{"formula": "Al1 C1 Ga1 N1 Y6", "sg": "F-43m", "xc": "MACE-MPA-0 (machine-learned potential)", "ΔE_f [eV/atom]": -0.74}
{"formula": "As3 Be2 P1 Si2", "sg": "C2", "xc": "r2SCAN+D4", "ΔE_f [eV/atom]": -0.34}
{"formula": "InAl2CNO", "sg": "R-3m", "xc": "rSCAN", "remark": "doubtful: it includes the strain energy of another functional's geometry", "ΔE_f [eV/atom]": -1.11}
{"formula": "CuAl2S3Br", "sg": "Cm", "xc": "PET-MAD-S 1.6 (machine-learned potential)", "ΔE_f [eV/atom]": -1.12}